Simulation summary

- Na2BrCl (space group P4/mmm, #123), (110) surface plane, 5.8 Å thick film: PBEsol ionisation energy 6.70 eV
- wurtzite SiGe, (11-20) surface plane, film thickness: 11.9 Å, termination: H: MS2 ionisation energy 4.76 eV
- In2BAs3 (space group P3m1, #156), (11-20) surface plane, 4.1 Å thick film: PBE ionisation energy 5.25 eV
- monoclinic arsenic telluride, nanosheet, 1-layer-thick film: HSE06@PBE ionisation energy 4.91 eV
- boron phosphide (BP), (110) surface slab, thickness ≈ 8 Å, N substituted for the outermost P: LDA ionisation energy 5.27 eV
- GaAlP2 (space group Pmc21), (010) surface, 13.3 Å film: HSE06@PBE ionisation energy 5.88 eV
- BaCa2Sb2 (space group P-3m1, #164), (11-20) surface plane, 10.2 Å thick film: LDA ionisation energy 3.96 eV
- NaBeAs (space group P63/mmc), (11-20) surface, 3.8 Å film: PBEsol ionisation energy 4.29 eV
- cadmium chloride (CdCl2), Sb_Cd in a sheet, Sb doping level: 25%: LDA ionisation energy 5.29 eV
- Al2Ga2P2AsSb (space group Cm, #8), (010) surface plane, 6.0 Å thick film: PBEsol ionisation energy 5.20 eV
- SiSn (space group P63mc, #186), (10-10) surface plane, film thickness: 7.4 Å, termination: H: HSE06@PBE ionisation energy 4.95 eV
- gallium selenide (GaSe), V_Se^× in a sheet, calculated in a cell of 36 atoms: PBEsol ionisation energy 5.52 eV